{"formula": "Si2CGe", "sg": "P3m1", "case": "+3% biaxial strain in the (0001) plane", "xc": "GFN1-xTB (tight binding)", "near-Fermi-level density of states (DOS, window half-width ≈ 0.4 eV) [states/eV per atom]": 0.044, "energy relative to the unstrained structure [meV per atom]": 18.95, "direction-averaged in-plane stress σip (positive for tension) [GPa]": 5.917}
{"formula": "MnRuO3", "sg": "R3c", "xc": "DFT-PBE", "near-Fermi-level density of states (DOS, window half-width ≈ 0.2 eV) [states/eV per atom]": 0.399, "spin polarisation of the electronic states near the Fermi level [%]": 96.13, "largest single-site spin moment (m_max) [Bohr magnetons]": 3.006}